First-principles data

[rVV10] ZrSnS2Se2 [P-1], gallium substitutional on tin (Ga_Sn), 1-in-4 replacement: near-Fermi-level density of states (DOS, window half-width ≈ 0.4 eV) = 0.403 states/eV per atom